DFT results

Task: estimate the GGA-PBEsol result for a (11-20)-cut slab of Sr2AsI (~9 Å thick, indexed on the ordered crystal's axes).
Answer: electron affinity 2.39 eV

Q: What does r2SCAN+D4 give for the (010) surface of monoclinic Hg2Zn2STe3 (No. 8) (4.3 Å thick film)?
A: The electron affinity is 3.41 eV.

Task: estimate the HSE06 hybrid DFT result for the (100) surface of orthorhombic In3Al2P4As (No. 44) (8.1 Å thick film).
Answer: electron affinity 3.87 eV

Q: What does HSE06 hybrid DFT give for the (11-20) surface of trigonal SrBeSbH (No. 156) (4.2 Å thick film)?
A: The electron affinity is 2.62 eV.